Compound, Symmetry, Case, Method, Remark, Largest single-site spin moment (m_max) [μB]
Mg₄VO₅, I4/m, "(001) facet, thickness t = 8.5 Å", PBEsol+U, not the ground state, 2.692